With r2SCAN with spin–orbit coupling, we obtain for Mn3Fe5 [Pmm2] a MAE density of 0.13 MJ/m³ and a magnetic anisotropy energy (MAE) of 0.0097 meV per magnetic atom.

With r2SCAN with spin–orbit coupling, we obtain for Cu$_{3}$Mn [I4/mmm] a MAE density of -0.61 MJ/m³ and a magnetic anisotropy energy (MAE) of -0.19 meV per magnetic atom.

With r2SCAN with spin–orbit coupling, we obtain for Mn2FeRh3 [P4/mmm] a MAE density of -0.28 MJ/m³ and a magnetic anisotropy energy (MAE) of -0.048 meV per magnetic atom.

With r2SCAN with spin–orbit coupling, we obtain for TaMnCo [Imma] a MAE density of 5.89 MJ/m³, a magnetic anisotropy energy (MAE) of 0.74 meV per magnetic atom, a μ₀H_a of 16 T, a dimensionless magnetic hardness (κ) of 2.94 and a BH_max limit of 170 kJ/m³.

With r2SCAN with spin–orbit coupling, we obtain for Cr$_{3}$V$_{2}$Si$_{3}$ [Ibam] a MAE density of 0.12 MJ/m³ and a magnetic anisotropy energy (MAE) of 0.016 meV per magnetic atom.

With r2SCAN with spin–orbit coupling, we obtain for Ru$_{2}$CoNb [Amm2] a MAE density of 0.44 MJ/m³ and a magnetic anisotropy energy (MAE) of 0.15 meV per magnetic atom.

Calculations on Co4Ni4Ir [C2/m] with r2SCAN with spin–orbit coupling yield a MAE density of 0.059 MJ/m³ and a magnetic anisotropy energy (MAE) of 0.0046 meV per magnetic atom.

Calculations on Pt$_{5}$NiV$_{4}$ [P4/mmm] with r2SCAN with spin–orbit coupling yield a MAE density of -0.62 MJ/m³ and a magnetic anisotropy energy (MAE) of -0.11 meV per magnetic atom.